Computed values

optB88-vdW gives ordered Cs₀.₆Li₀.₄Br (Imm2, no. 44) a calculated band gap of 4.27 eV. DFT-HSE06 gives CaMgIn intermetallic (P4/nmm, no. 129) a bulk modulus of 35 GPa.